formula  system  functional  magnetic moment (q = 0) [μ_B]  magnetic moment (q = -1) [μ_B]  magnetic moment (q = -2) [μ_B]
AlN (aluminum nitride)  Zn incorporated on the Al sublattice neighboring Zn incorporated on the Al sublattice (ZnAl–ZnAl)  HSE06  2  1  0